Simulation summary

harmonic transition-state theory on RPBE//rev-vdW-DF2 gives the reaction HCOOH* → HCOO* + H* on Ru(0001) precovered with 2.0 CH2CHCHCH2 per nm² (1.02 nm² cell) (remark: any barrier to entering the layer is left out) a log10(sr) at 300 °C, with sr the reactive sticking coefficient without blocking by the layer of -3.7.